We ran r²SCAN on Mg2OS3Sn (No. 8) (+3.6% shear strain between [001] and [010]) and found that its lowest optical phonon at the zone centre (negative if imaginary) is 85.21 cm⁻¹.